{"formula": "free-standing (111) slab of polar orthorhombic (Pca21) ZrO2 with 5 cation layers", "case": "polar axis [001], (1×2) surface cell of 92 Å² with 1 × (OH⁻ adsorbed on the P+ surface, H⁺ on the P− surface)", "xc": "r²SCAN on r²SCAN+rVV10 geometries", "remark": "not checked against measurements", "ΔE_bulk of the parent phase relative to the m-phase (P21/c) [meV per cation]": 50.0}
{"formula": "freestanding (110)-oriented tetragonal Hf0.5Zr0.5O2 (P42/nmc) thin film with a thickness of 8 cation layers", "case": "indices in the a, b, c = 3.6, 3.6, 5.2 Å setting, Hf/Zr alternating plane by plane, after adsorption of 2 H2O per side per 26 Å² cell", "xc": "PBEsol on r²SCAN+rVV10 geometries", "remark": "not checked against measurements", "ΔE_bulk of the parent phase relative to the m-phase (P21/c) [meV per cation]": 106.6}
{"formula": "a free-standing (001) film of 2 cation layers cut from polar orthorhombic (Pca21) HfO2", "case": "polar axis c, in-plane lattice relaxed, with areas as cut, bare, faces named by its polarization as cut", "xc": "LDA on r²SCAN+rVV10 geometries", "remark": "not checked against measurements", "ΔE_bulk of the parent phase relative to the m-phase (P21/c) [meV per cation]": 48.6}